- CaCdSn2O6 (R3): LDA (remark: doubtful: it includes the strain energy of another functional's geometry) ΔE_mix vs. R-3 CaSnO3 and R-3 CdSnO3 -5.612 meV per atom